* smithsonite (ZnCO₃) in R3̄c, -3% (101̄0) biaxial strain, out-of-plane dimension fixed: DFT-PBE energy relative to the unstrained cell 16.74 meV/atom
* ordered W₀.₅Mo₀.₅Al₅ in P312, (0001)-plane biaxial strain: +2%: MACE-MPA-0 (machine-learned potential) energy relative to the unstrained cell 9.669 meV/atom, mean in-plane stress, positive in tension 4.888 GPa
* polar orthorhombic ZrO₂, (001)-plane biaxial strain: -2%: DFT-PBEsol energy relative to the unstrained cell 12.94 meV/atom, mean in-plane stress, positive in tension -9.429 GPa
* Pd₄AuAgSn₄ in Pm, +4.5% [100]/[010] shear strain: MACE-MPA-0 (machine-learned potential) energy relative to the unstrained cell 2.171 meV/atom, shear stress 0.776 GPa
* HfCoNiSi₂ in I4̄m2, uniaxially strained by +0.5% along [110]: PET-OMat-S (machine-learned potential) energy relative to the unstrained cell 0.256 meV/atom, uniaxial stress, positive in tension 1.141 GPa
* perovskite KTaO₃, (001)-plane biaxial strain: -1.2%: DFT-PBEsol energy relative to the unstrained cell 6.363 meV/atom, mean in-plane stress, positive in tension -6.533 GPa
* wurtzite InN, (0001)-plane biaxial strain: +3%: LDA (VWN) (remark: doubtful: it includes the strain energy of another functional's geometry) energy relative to the unstrained cell 32.69 meV/atom
* ordered CoGe₀.₁₂₅Si₀.₈₇₅ in R3, +5.4% [0001]/[11̄00] shear strain: DFT-PBEsol energy relative to the unstrained cell 11.64 meV/atom, shear stress 6.410 GPa
* TaNbO₅ in P2/m, (001)-plane biaxial strain: -0.75%: PET-MAD-S 1.6 (machine-learned potential) energy relative to the unstrained cell 1.123 meV/atom, mean in-plane stress, positive in tension -1.506 GPa
* ZrNbN₂ in P4/mmm, uniaxially strained by -3% along [110]: PET-OMat-S (machine-learned potential) energy relative to the unstrained cell 17.52 meV/atom, uniaxial stress, positive in tension -17.09 GPa
* MgCdZnO₃ in P2₁, (001)-plane biaxial strain: +3%: MACE-MPA-0+D3(BJ) (machine-learned potential) energy relative to the unstrained cell 7.720 meV/atom, mean in-plane stress, positive in tension 2.687 GPa
* Ga₂AlP₂Sb in Imm2, (001)-plane biaxial strain: -2.25%: DFT-PBE energy relative to the unstrained cell 8.766 meV/atom, mean in-plane stress, positive in tension -2.652 GPa
* Hg₃SeTe₂ in P3m1, uniaxially strained by -1.2% along [0001]: optB88-vdW energy relative to the unstrained cell 0.703 meV/atom, uniaxial stress, positive in tension -0.532 GPa
* ordered Si₀.₅Ge₀.₅ in Pnma, uniaxially strained by +1% along [010]: MACE-MPA-0 (machine-learned potential) energy relative to the unstrained cell 0.840 meV/atom, uniaxial stress, positive in tension 1.228 GPa
* TaWCo₆ in P6̄m2, (0001)-plane biaxial strain: +1.5%: EAM (force field) energy relative to the unstrained cell 6.442 meV/atom, mean in-plane stress, positive in tension 5.442 GPa
* HfTi₂NbSi₄ in Pmmm, (001)-plane biaxial strain: +2.4%: MACE-MPA-0 (machine-learned potential) energy relative to the unstrained cell 6.096 meV/atom, mean in-plane stress, positive in tension 2.705 GPa
* TlBiS₂ in R3̄m, +1.5% (0001) biaxial strain, out-of-plane dimension fixed: DFT-PBE energy relative to the unstrained cell 3.640 meV/atom, mean in-plane stress, positive in tension 1.411 GPa
* GaS in P6̄m2, +3% (0001) biaxial strain, out-of-plane dimension fixed: CHGNet 0.3.0+D3(BJ) (machine-learned potential) energy relative to the unstrained cell 12.83 meV/atom, mean in-plane stress, positive in tension 2.878 GPa
* VNbO4 in P21, +2% uniaxial strain along [100]: SevenNet-0 (machine-learned potential) energy relative to the unstrained cell 0.496 meV/atom, uniaxial stress, positive in tension 1.125 GPa
* HfS₂, sheet, uniaxially strained in-plane by +3%, normal to a shortest lattice vector, remaining dimensions unchanged: DFT-PBE energy relative to the unstrained cell 8.394 meV/atom, uniaxial stress, positive in tension 2.292 N/m
* Sn3GeO8 in C2/m, -4.5% uniaxial strain along [100], other dimensions held: DFT-PBE (remark: doubtful) energy relative to the unstrained cell 17.61 meV/atom
* Li3AsO4 in Pmn21, +2.4% uniaxial strain along [001]: PET-OMAD-S (machine-learned potential) energy relative to the unstrained cell 2.110 meV/atom, uniaxial stress, positive in tension 2.621 GPa
* K₂PtC₂ in P3̄m1, (112̄0)-plane biaxial strain: +4.5%: DFT-r2SCAN energy relative to the unstrained cell 49.16 meV/atom, mean in-plane stress, positive in tension 6.762 GPa
* Mn4ZnO8 in C2/m, +2.4% biaxial strain in the (001) plane: DFT-PBE (remark: doubtful) energy relative to the unstrained cell 10.78 meV/atom
* wurtzite InAs in P63mc, -1.2% biaxial strain in the (11-20) plane: GFN1-xTB (tight binding) energy relative to the unstrained cell 1.787 meV/atom, mean in-plane stress, positive in tension -0.855 GPa
* stishovite (SiO₂), uniaxially strained by +3% along [110]: CHGNet 0.3.0 (machine-learned potential) energy relative to the unstrained cell 9.513 meV/atom, uniaxial stress, positive in tension 12.92 GPa
* CSi₃ in P3m1, +2.4% (0001) biaxial strain, out-of-plane dimension fixed: DFT-r2SCAN (remark: doubtful) energy relative to the unstrained cell 14.22 meV/atom
* ordered In₀.₅Ga₀.₅Te in P6̄m2, (0001)-plane biaxial strain: +0.8%: PBEsol+D3 energy relative to the unstrained cell 1.005 meV/atom, mean in-plane stress, positive in tension 0.619 GPa
* GaBAsP in R3m, +1.5% [11̄00] uniaxial strain, lateral dimensions fixed: r²SCAN+rVV10 energy relative to the unstrained cell 2.394 meV/atom, uniaxial stress, positive in tension 3.051 GPa
* wurtzite CdSe in P63mc, +2% uniaxial strain along [0001], other dimensions held: rev-vdW-DF2 energy relative to the unstrained cell 2.675 meV/atom, uniaxial stress, positive in tension 1.463 GPa
* pyrochlore La2Ti2O7 in Fd-3m, +1.5% uniaxial strain along [110]: CHGNet 0.3.0 (machine-learned potential) energy relative to the unstrained cell 1.475 meV/atom, uniaxial stress, positive in tension 2.357 GPa
* Cd3ZnS4 in P-43m, +1% biaxial strain in the (001) plane, other dimensions held: PET-OMat-S (machine-learned potential) energy relative to the unstrained cell 1.822 meV/atom, mean in-plane stress, positive in tension 1.163 GPa